{"formula": "NiS", "sg": "P4/nmm", "xc": "r2SCAN+rVV10", "average DOS within approximately ±0.2 eV of the Fermi level [states/eV per atom]": 0.988, "mean carrier speed at the Fermi energy [10⁵ m/s]": 3.573}
{"formula": "BaPd₂PAs", "sg": "P4/mmm", "xc": "TPSS", "remark": "doubtful", "average DOS within approximately ±0.2 eV of the Fermi level [states/eV per atom]": 0.407}
{"formula": "LaCo₂Ge₂", "sg": "I4/mmm", "case": "at 8 GPa", "xc": "r2SCAN", "remark": "doubtful: the average over energy may be far from the value at the Fermi level itself, and can even change the other way", "average DOS within approximately ±0.2 eV of the Fermi level [states/eV per atom]": 0.584}
{"formula": "Y₃AsSe₃", "sg": "R3m", "xc": "PBEsol", "average DOS within approximately ±0.2 eV of the Fermi level [states/eV per atom]": 0.836}
{"formula": "LaIrGe₃", "sg": "I4mm", "case": "+2% biaxial strain in the (001) plane, other dimensions held", "xc": "r2SCAN", "average DOS within approximately ±0.2 eV of the Fermi level [states/eV per atom]": 0.306, "E_strain [meV per atom]": 11.69, "average in-plane stress (σxx + σyy)/2 (tensile > 0) [GPa]": 4.698}
{"formula": "Ti₃MoSi₃Ge", "sg": "Pmm2", "case": "+1.2% biaxial strain in the (001) plane", "xc": "PBEsol", "average DOS within approximately ±0.2 eV of the Fermi level [states/eV per atom]": 0.610, "E_strain [meV per atom]": 1.830, "average in-plane stress (σxx + σyy)/2 (tensile > 0) [GPa]": 2.080}
{"formula": "TaSiCSn", "sg": "Pmm2", "case": "at 10 GPa", "xc": "LAK", "average DOS within approximately ±0.2 eV of the Fermi level [states/eV per atom]": 0.430}
{"formula": "ZrNiSi₂", "sg": "Pmn2₁", "case": "-0.5% biaxial strain in the (001) plane", "xc": "PBEsol", "average DOS within approximately ±0.2 eV of the Fermi level [states/eV per atom]": 0.290, "E_strain [meV per atom]": 0.733, "average in-plane stress (σxx + σyy)/2 (tensile > 0) [GPa]": -1.562}